Q: What does r2SCAN molecular dynamics give for the recoil ejection of CuF from the surface of initially bare Cu(111), then modified (added F: 1.5 per nm²) (kick along the outward normal to the group CuF as a whole with ligands that it shared with its neighbours, which has 9 Cu-Cu and 2 F-Cu bonds to the surface and whose Cu lies 1.40 Å below the highest atom, 0.66 nm² cell at 0 K, one trajectory after a recoil of 5.423 eV) (remark: may be off, as the trajectory didn't conserve energy well)?
A: The net spin moment inside the atomic spheres of the CuF at 15.36 fs is 0.00 Bohr magnetons, the net spin moment inside the atomic spheres of the CuF at 30.81 fs is 0.00 Bohr magnetons, the net spin moment inside the atomic spheres of the CuF at 47.17 fs is 0.00 Bohr magnetons, the net spin moment inside the atomic spheres of the CuF at 66.33 fs is 0.00 Bohr magnetons, the net spin moment inside the atomic spheres of the CuF at 89.22 fs is 0.00 Bohr magnetons and the net spin moment inside the atomic spheres of the CuF at 115.37 fs is 0.00 Bohr magnetons.